Simulation summary

We ran HSEsol on Cs2PtGeO4 (P42/n) and found that its calculated minimum direct band gap is 0.76 eV, its theoretical density is 5.50 g/cc and its formation energy ΔE_cp relative to the most competing phases is 48 meV per atom.